When a Zn atom (bonded to 4 O at 1.90 to 2.08 Å) in amorphous Ga-Zn-O with Ga:Zn = 1:5 (quenched sample no. 2, free of defects) is calculated with HSE06 on r²SCAN geometries (remark: such values missed their lab check; a learned potential made the glass), the ⁶⁷Zn quadrupole coupling C_Q (eQV_zz/h) is 27.5 MHz.
We ran optB88-vdW//rev-vdW-DF2 on the reaction SiCl3CH3* → CH3* + SiCl3* on W(110) (remark: the same calculation in rev-vdW-DF2 missed its lab check; the path may rise further; only an estimate, as no saddle converged; further bonds break past the saddle) and found that its activation energy from the adsorbed reactant is 0.09 eV and its energy of the activated complex relative to the reactant in the gas phase is -0.60 eV.
We ran B2GP-PLYP-D3(BJ)//ωB97X-D3(BJ) on the gas-phase dissociation CdMe2 → CdMe + CH3 (remark: not checked against measurements) and found that its bond dissociation energy D_0 is 2.60 eV.
When gaseous P(OMe)2 (name: dimethoxophosphorus) is calculated with PBE0-D3(BJ)//ωB97X-D3(BJ) (remark: not checked against measurements), the ionization energy without geometry relaxation is 7.68 eV, the AIE is 6.58 eV, the vertical first electron affinity is 0.20 eV, the adiabatic electron affinity (EA_a) is 0.49 eV and the vertical detachment energy (VDE) of the anion is 0.71 eV.
When the gas-phase reaction GaCl2Br → GaClBr + Cl is calculated with CCSD(T)//PBE0-D3(BJ) (remark: not checked against measurements), the bond dissociation energy at 298 K (as an enthalpy) is 399.5 kJ mol⁻¹.
We ran r²SCAN with half a core hole on an O atom (neighbours Zn at 1.94 Å (which has 5 O), In at 2.04 Å (6 O), In at 2.05 Å (5 O); 3.16 Å from the defect) at an O vacancy (charge 0; the missing O was bonded to 3 In and 1 Zn; nearest metals In at 1.9 Å, In at 2.0 Å, In at 2.4 Å, Zn at 2.7 Å and Ga at 3.6 Å) in amorphous In-Ga-Zn-O (In:Ga:Zn = 4:1:1) (remark: such values missed their lab check; a learned potential made the glass; it may ionize in a larger cell) and found that its O K-edge XAS onset shift vs. the same atom in the defect-free structure is -0.38 eV and its O K-edge NEXAFS centroid shift referenced to the same atom without the defect is -0.12 eV.
We ran RPBE ΔSCF on r²SCAN+rVV10 geometries on a C atom (in CH3OS; bonded to 3 H and S) of reacted MeSO3H (split into CH3OS (on Mo), O (on Mo) and OH (on Mo)) on clean Mo(110) (areal coverage of 0.89 per square nanometer) (remark: not checked against measurements; other products may be lower) and found that its core-level C 1s binding-energy shift (relative to C bonded to 3 H and S in gaseous MeSO3H, after adding the adsorbate-free surface's work function) is -2.58 eV.
We ran rev-vdW-DF2//r²SCAN+rVV10 on an inhibitor layer of butyltrihydroxysilane (bound by Si(nBu)(OH)3 + H* → SiC4H11O2* + H2O) on amorphous SiO2 film surface with an areal OH density of 4.1/nm² (in-plane cell area 1.45 nm²) (remark: r2SCAN+rVV10 missed its lab check on layers' densities and losses; one patch of a glass that a learned potential made; the slab has a lower form) and found that its number of molecules per unit area at saturation (until sites run out or further molecules gain over 0.5 eV less than the first) is 2.8 molecules per nm².
When the reaction O-H* + Hf(NMe2)4 → O-Hf(NMe2)3* + HNMe2 (Hf(NMe2)4 = tetrakis(dimethylamido)hafnium) at a full inhibitor layer of bis(dimethylamino)dimethylsilane (bound by SiMe2(NMe2)2 + H* → SiC4H12N* + C2H7N; 2.0 per nm²) on β-Si3N4(0001) with 6.0 OH and 6.0 NH per nm² (1.50 nm² cell, gas at 10 Pa) is calculated with transition-state theory on ωB97M-V//r²SCAN+rVV10 (remark: not checked against measurements; a higher saddle may lie on the way; from a constrained structure, not a true saddle; the separated products may be too high; the slab has a lower form; with estimated vibrations), the log10 of the net rate per site in s⁻¹ at 150 °C, ignoring competing reactions is -22.3, the log10 of the net rate per site in s⁻¹ at 250 °C, ignoring competing reactions is -18.6 and the log10 of the net rate per site in s⁻¹ at 350 °C, ignoring competing reactions is -16.0.
We ran HSE06 (relaxed in HSE06) on oxygen vacancy in 3:2:1 amorphous In-Ga-Zn oxide (In:Ga:Zn cation ratio) (EF at CBM, ½O2 as reference state, 174-atom structure no. 1) (remark: a learned potential made the glass; not checked against measurements) and found that its formation plus migration energy for long-range diffusion, from the lowest-energy site, charge state +2 is 3.67 eV.
We ran transition-state theory on r²SCAN-D4//PBE0-D3(BJ) on the gas-phase reaction PEt3 + NH3 → PEt2(NH2) + C2H6 (remark: not checked against measurements; the barrier from the reactants' complex may be much higher) and found that its lg(k′/s⁻¹) at 200 °C and 100 Pa coreactant partial pressure, pseudo-first-order is -27.9, its lg(k′/s⁻¹) at 300 °C and 100 Pa coreactant partial pressure, pseudo-first-order is -22.6 and its lg(k′/s⁻¹) at 400 °C and 100 Pa coreactant partial pressure, pseudo-first-order is -18.8.
We ran HSE06 on r²SCAN geometries on an In atom (bonded to 5 O; to 6 O without the defect; 3.76 Å from the defect) at an O vacancy (charge +2; the missing O was bonded to 2 In and 1 Ga; nearest metals In at 2.3 Å, Ga at 2.4 Å, In at 2.4 Å, In at 2.7 Å and Ga at 3.5 Å) in amorphous In-Ga-Zn oxide (In:Ga:Zn = 2:1:1) (remark: such values missed their lab check, which had only other elements; a learned potential made the glass; includes a lasting rearrangement of the glass) and found that its ¹¹⁵In quadrupolar coupling constant C_Q is 262 MHz.